Calculated properties

r2SCAN meta-GGA run on low-temperature monoclinic BaBiO3 [P21/c] finished: E_f = -2.03 eV per atom
DFT (PBE) run on ordered In0.75Ga0.25As [R3m] finished: E_f = -0.25 eV per atom
PET-MAD-S 1.6 (machine-learned potential) run on CaSrBi [Imm2] finished: E_f = -0.92 eV per atom
r2SCAN meta-GGA run on LaFeS3 [Pm-3m] (remark: doubtful: it includes the strain energy of another functional's geometry) finished: E_f = -1.25 eV per atom
DFT-LDA run on MgPtAs2 [R3m] finished: E_f = -0.05 eV per atom
r2SCAN meta-GGA run on ordered Ta0.5Nb0.5P [Pmm2], 25% unlike-species pairs, Pmm2 ordering finished: E_f = -1.06 eV per atom
DFT-LDA run on alpha-Ge3N4 finished: E_f = -0.33 eV per atom [measured: Ge3N4 (phase not stated): formation enthalpy = -15.1 kcal/mol (298 K)]
DFT-LDA run on VSSe, sheet (remark: doubtful) finished: E_f = -0.84 eV per atom
WC run on Hf3AlC2 MAX phase (remark: doubtful: it includes the strain energy of another functional's geometry) finished: E_f = -0.86 eV per atom
DFT (PBEsol) run on ordered TiSi0.75Ge0.25 [P2/m] (remark: doubtful: it includes the strain energy of another functional's geometry) finished: E_f = -0.60 eV per atom
PET-OMat-S (machine-learned potential) run on MoNi [P-6m2] finished: E_f = 0.15 eV per atom
DFT (PBE) run on ordered Si1.25Ge1.75P4 [P1] finished: E_f = 0.07 eV per atom
MACE-MPA-0 (machine-learned potential) run on La3TiAl2O9 [Cmmm] finished: E_f = -3.43 eV per atom
DFT (PBE) run on TaReS4 [P-6m2] (remark: doubtful: it includes the strain energy of another functional's geometry) finished: E_f = -0.74 eV per atom
r2SCAN meta-GGA run on zinc-blende ZnTe (remark: doubtful: it includes the strain energy of another functional's geometry) finished: E_f = -0.57 eV per atom [measured: formation enthalpy = -120 kJ/mol, or -0.624 eV/atom (zincblende (B3), 298 K)]
WC run on Zr4Nb2C3N3 [P-3m1], 17% unlike-species pairs, P-3m1 ordering (remark: doubtful: it includes the strain energy of another functional's geometry) finished: E_f = -1.43 eV per atom